DFT results

Compound	Space group	System	Functional	Density of states within about 0.4 eV of the Fermi energy [states/eV per atom]
WSnS2Se2	P-6m2	Pb dopant on a Sn site, 1 in 4	BEEF-vdW	0.362